First-principles data

crystal & space group & theory & formation energy [eV/atom] \\
\hline
Hf2InB & P63/mmc & r²SCAN & -0.5 \\